Simulation summary

## Hf₂ZrVN₄ (hafnium zirconium vanadium nitride) (space group Pmmm, orthorhombic), under an applied pressure of 12 GPa
HISS results
magnetic moment: 0.26 μB/atom

## CaIrAlO₆ (calcium iridium aluminum oxide) (space group P3̄1c, trigonal), lattice parameters set to BaIrAlO₆ values
r2SCAN results
mean distance to the nearest neighbour: 2.000 Å
mean distance from the Ca site to its 6 nearest neighbours: 2.601 Å

## LiAlS2 (space group R-3m)
mBJ results
electron effective mass: 0.52 m_e

## Se6 Ta1 Te2 Ti3 (space group P6̄m2, hexagonal)
rev-vdW-DF2 results
volume: 23.1 Å³/atom